Computed values

Li2NiMn(PO4)2 [P2_1/m]
functional: r2SCAN+U
theoretical bandgap: 3.11 eV

Cs4Y3ScSe8 [R-3m]
functional: HSE06
theoretical bandgap: 2.48 eV

Li5GaS4 [P21/m]
functional: HSE06
theoretical bandgap: 3.95 eV

K3Y2US6 [C2/m]
functional: HSE06
theoretical bandgap: 0.99 eV

Pb2CdOsO6 [P2_1/c]
functional: HSE06
theoretical bandgap: 0.00 eV

BiAuOS [C2/m]
functional: HSE06
theoretical bandgap: 0.30 eV

La5O4(SeO3)2Cl3 [C2/m]
functional: r²SCAN
theoretical bandgap: 4.23 eV

MgHfZr2N4 [P2/m]
functional: HSE06
theoretical bandgap: 0.00 eV

CuZn(SO4)2 [C2/m]
functional: r²SCAN
theoretical bandgap: 0.95 eV

carbon (C) [Immm]
functional: HSE06
theoretical bandgap: 1.36 eV
experiment: C (diamond, Fd-3m): band gap 5.5 eV (300 K)

C4H10AuO2PSe2 [Iba2]
functional: HSE06
theoretical bandgap: 2.51 eV

Sr3CaO4 [Cmmm]
functional: HSE06
theoretical bandgap: 4.81 eV

β-PbAlO(BO3)
functional: HSE06
theoretical bandgap: 3.72 eV

K4PtAs2 [R-3m]
functional: HSE06
theoretical bandgap: 0.79 eV

K2Cr3As3 [Amm2]
functional: r²SCAN
theoretical bandgap: 0.00 eV
experiment: K2Cr3As3 (P-6m2): band gap 0 eV (a metal, no gap)

Sc2VRu5B2 [P4/mbm]
functional: r²SCAN
theoretical bandgap: 0.00 eV

LaY4Bi5 [Immm]
functional: HSE06
theoretical bandgap: 0.00 eV

Sr4AgIn12 [Im-3m]
functional: r²SCAN
theoretical bandgap: 0.00 eV

RbNa2Cu3P2 [R-3m]
functional: HSE06
theoretical bandgap: 1.31 eV

SrMgPd2Ge2 [P-3m1]
functional: HSE06
theoretical bandgap: 0.00 eV

Eu2BiVO6 [Cmc2_1]
functional: HSE06
theoretical bandgap: 1.00 eV

DyNiP [P6_3/mmc]
functional: HSE06
remark: 4f levels left out
theoretical bandgap: 0.00 eV

gold(III) phosphate (AuPO4) [I-4]
functional: HSE06
theoretical bandgap: 3.31 eV

Sr3CaNi2 [C2/m]
functional: r2SCAN+rVV10
theoretical bandgap: 0.00 eV